First-principles data

amorphous oxide with a metal composition of In:Ga:Zn = 1:3:2, O atom (bonded to 2 Ga and 1 Zn; 3.63 Å from the defect) at an O vacancy (charge 0; the missing O was bonded to 1 In and 2 Ga; nearest metals Ga at 1.5 Å, Ga at 1.6 Å, In at 2.7 Å, Zn at 3.3 Å and In at 3.5 Å) / r2SCAN meta-GGA (remark: such values missed their lab check; a learned potential made the glass) / oxygen-17 quadrupolar coupling C_Q: 5.31 MHz / electric-field-gradient (EFG) asymmetry η: 0.13